Compound & Symmetry & Functional & Result \\
\hline
monoclinic Cu$_{3}$Ag$_{2}$Cl$_{8}$ & C2/m, no. 12 & r2SCAN+U & electrons per atom (filled shells, Ag 4d) 9.9; band centre from the valence band top (filled shells, Ag 4d) -2.02 eV; electrons per atom (filled shells, Cu 3d) 9.4; band centre from the valence band top (filled shells, Cu 3d) -4.24 eV; electrons per atom (filled shells, Cl 3p) 5.5; band centre from the valence band top (filled shells, Cl 3p) -3.15 eV \\
tetragonal AuNb$_{2}$Ti$_{5}$ & I4/mmm, no. 139 & r2SCAN & states at the Fermi level per eV per atom of its element (Ti 3d) 1.10; states at the Fermi level per eV per atom of its element (Nb 4d) 1.00; states at the Fermi level per eV per atom of its element (Au 5d) 0.11 \\
tetragonal YLa$_{3}$ & I4/mmm, no. 139 & r2SCAN & reflectance (450 nm) 67 %; reflectance (550 nm) 69 %; reflectance (633 nm) 67 %; reflectance (650 nm) 67 % \\
Tb2RuGe2 & C2/m & r2SCAN & elastic constant (C46) -2.3 GPa \\
monoclinic Np$_{4}$CaO$_{12}$ & C2/m, no. 12 & r2SCAN shifted to the HSE06 gap & calculated onset above band gap 0.05 eV; onset of direct absorption at 10 per μm 3.11 eV; direct absorption at 589 nm 0.00 per μm; efficiency of an ideal solar cell 0.5 μm thick by direct absorption 11.1 % \\
CsNi2F6 & Fd-3m & r2SCAN+U & shear modulus 33.6 GPa; Young's modulus 86.7 GPa; Poisson ratio 0.29; density 4.62 g/cm³; hydrostatic bulk modulus 69.1 GPa; universal anisotropy index 0.00 \\
Na2YUTe4 & P2/m & r2SCAN+rVV10 shifted to the HSE06 gap & calculated onset above band gap 0.12 eV; onset of direct absorption at 10 per μm 1.75 eV; direct absorption at 589 nm 5.1 per μm; efficiency of an ideal solar cell 0.5 μm thick by direct absorption 22.2 % \\
tetragonal AgZrSc$_{2}$ & P4/mmm, no. 123 & r2SCAN & colour CIELAB (L*) 80; colour CIELAB (a*) 0.00; colour CIELAB (b*) 5; colour CIELAB (C*) 5 \\
tetragonal PtPd$_{2}$Ru & P4mm, no. 99 & r2SCAN & resistivity times mean free path along worst axis 10.2 ×10⁻¹⁶ Ω m² \\
monoclinic Tl$_{5}$I$_{6}$ & C2/m, no. 12 & r2SCAN+rVV10 & formation energy -0.60 eV/atom \\
orthorhombic Sn$_{2}$O$_{4}$C & P2$_{1}$2$_{1}$2$_{1}$, no. 19 & r2SCAN & electrons per atom (filled shells, Sn 5s) 1.7; band centre from the valence band top (filled shells, Sn 5s) -3.66 eV; electrons per atom (filled shells, Sn 5p) 1.1; band centre from the valence band top (filled shells, Sn 5p) -2.81 eV; electrons per atom (filled shells, C 2p) 1.4; band centre from the valence band top (filled shells, C 2p) -7.17 eV \\
Hf4NbIr3 & I4/mmm & r2SCAN & interband ε2 (0.5 eV) 87; interband ε2 (0.75 eV) 54; interband ε2 (1 eV) 49; interband ε2 (1.25 eV) 38; interband ε2 (1.5 eV) 28; interband ε2 (2 eV) 29 \\
monoclinic Li$_{4}$GeRuO$_{6}$ & C2, no. 5 & HSE06 & calculated band gap 1.74 eV \\
triclinic CoV$_{3}$P$_{6}$O$_{24}$ & P1, no. 1 & r2SCAN+U shifted to the HSE06 gap & refractive index at 589 nm (at 44° from c) 2.46; refractive index at 589 nm (at 39° from b) 2.50; refractive index at 589 nm (at 17° from a) 2.54 \\
tetragonal Li$_{2}$GeVO$_{5}$ & P4/nmm, no. 129 & r2SCAN+U & hole mass (in the ab plane) 44 m_e; hole mass (along c) 37 m_e \\
tetragonal ordered Mg$_{0.8}$Zn$_{0.2}$Ga & P4/mmm, no. 123 & r2SCAN & states at the Fermi level 0.33 per eV per atom \\